- MgIrP (space group Pnma, no. 62), substitutional aluminum impurity at the magnesium site, sublattice concentration 1/8: rMS-RPBEl (remark: doubtful: it includes the strain energy of another functional's geometry) substitutional energy 0.99 eV
- breyite (CaSiO3) (space group P-1), Bi substituting for Si (site 1 of 3), 1 in 6: WC (remark: doubtful: it includes the strain energy of another functional's geometry) substitutional energy 8.00 eV